Computed values

| compound | space group | system | method | calculated VBM–CBM gap [eV] | experimental value |
|---|---|---|---|---|---|
| BiSbTe3 | R-3m | sheet, 3 layers | PBE+D3(BJ) | 0.35 | - |
| InP | - | (110) film, about 8 Å thick | PBEsol | 0.00 | - |
| rock-salt rubidium chloride | - | (001) surface plane, slab thickness = 9.8 Å | HSE06 | 5.96 | bulk RbCl (rocksalt, Fm-3m): band gap = 8.2 eV (80 K, direct, Γ15(3/2)-Γ1 interband threshold, optical absorption) |
| zinc-blende ZnSe | F-43m | - | PBEsol | 1.26 | band gap = 2.8 eV (cubic) |